DFT results

Q: What does PBEsol give for the band of the O-H stretch of OH bonded to Hf and Si (one mode per cell) at the reacting site after the step O-Hf(NEtMe)(OH)2* + H2O → O-Hf(OH)3* + HNEtMe (earlier: Hf(NEtMe)4 binds at O-H and loses NEtMe as HNEtMe, then H2O replaces the grafted group's NEtMe with OH, releasing HNEtMe (twice)) on α-cristobalite SiO2(101) with a single-silanol density of 4.9 nm⁻² (1.6 nm² cell) (remark: such values missed their lab check in r2SCAN+rVV10; the product may have lower forms)?
A: The harmonic frequency is 3543 1/cm.